DFT results

Q: What does r2SCAN give for SrCd3O4(010) [Imm2, #44]?
A: The surface formation energy is 0.61 J m⁻².

Task: estimate the PBEsol result for Ca3Pd2Ga2(100) [Pbcm, #57].
Answer: surface formation energy 0.82 J m⁻²

Q: What does r2SCAN give for Sr3Ge2B6O16(011) [P-1, #2]?
A: The surface formation energy is 0.71 J m⁻².

Q: What does r2SCAN give for the (221) surface of BaVS3 [Cmc21]?
A: The surface formation energy is 0.42 J m⁻².